Computed values

| formula | space group | system | functional | remark | top optical phonon [cm-1] |
|---|---|---|---|---|---|
| trigonal NbBaAs₂O₈ | No. 164 | - | MACE-MPA-0 (machine-learned potential) | without LO-TO splitting | 853 |
| rhombohedral SbN₃ | No. 146 | - | MACE-MPA-0 (machine-learned potential) | without LO-TO splitting | 748 |
| trigonal Co₂Pd₃Ru | No. 156 | - | PET-OMat-S (machine-learned potential) | without LO-TO splitting | 249 |
| tetragonal AgMgP | No. 129 | - | HSE12 | without LO-TO splitting | 336 |
| Cd4Zn2S3Se3 | C2/m | - | SevenNet-l3i5 (machine-learned potential) | without LO-TO splitting | 243 |
| cubic lithium gallium nitride | No. 206 | ε_biax = -3% in the (110) plane | r²SCAN | without LO-TO splitting | 807 |
| tetragonal Pb₂FeLiO₆ | No. 87 | - | MACE-MPA-0 (machine-learned potential) | without LO-TO splitting | 559 |
| cubic AlPd₃ | No. 225 | - | MEAM (force field) | without LO-TO splitting | 239 |
| orthorhombic MnRuIrMgC | No. 47 | - | HSE06 | not the ground state; without LO-TO splitting | 665 |
| tetragonal SnNiPd₂ | No. 123 | - | GAM | without LO-TO splitting | 224 |
| monoclinic BiAg₂PO₆ | No. 12 | - | PET-MAD-S 1.6 (machine-learned potential) | without LO-TO splitting | 1062 |
| monoclinic Al₅PtCo₂Cu₂ | No. 12 | - | PET-OMat-S (machine-learned potential) | without LO-TO splitting | 342 |
| rhombohedral GaHgSbTe | No. 160 | - | SG4 | without LO-TO splitting | 209 |
| PbSi8C | R3m | - | PET-OMat-S (machine-learned potential) | without LO-TO splitting | 730 |
| orthorhombic SnPbMg₂Se₄ | No. 25 | - | PBEsol | without LO-TO splitting | 228 |
| orthorhombic CBr₂Se₄ | No. 33 | pressure: 1.5 GPa | MACE-MPA-0+D3(BJ) (machine-learned potential) | doubtful: it relaxed to a cell whose proportions differ from the given one's by over 8%; without LO-TO splitting | 753 |